HSE06 on r2SCAN geometries run on amorphous-phase InGaZnO₄, Ga atom (bonded to 4 O; to 5 O without the defect; 2.09 Å from the defect) at an O vacancy holding one H (charge +1; as H on metal; the missing O was bonded to 1 In, 1 Ga and 2 Zn; nearest metals Zn at 2.1 Å, Ga at 2.1 Å, In at 2.1 Å, Zn at 2.3 Å and Zn at 3.3 Å) (remark: such values missed their lab check; a learned potential made the glass) finished: quadrupole coupling C_Q of ⁷¹Ga = -23.8 MHz